First-principles data

| formula | symmetry | system | theory | calculated band gap [eV] |
|---|---|---|---|---|
| nickel lead hydride (NiPbH6) | R-3m, No. 166 | -1.2% biaxial strain in the (10-10) plane | TPSSh | 3.07 |
| Sc2AgGa2 intermetallic | P4/mbm, No. 127 | - | HSE06 | 0.00 |
| Ba2In2P2O | I4/mmm, No. 139 | - | r2SCAN-L | 0.00 |
| cubic perovskite BaNbO3 | - | -1% biaxial strain in the (110) plane | PBEsol+DMFT | 0.00 |